gaseous AsF2⁺, singlet, cation of: arsenic difluoride / ωB97X-D3(BJ) / center-to-ligand As-F separation 1.657 Å / F–As–F angle 98 °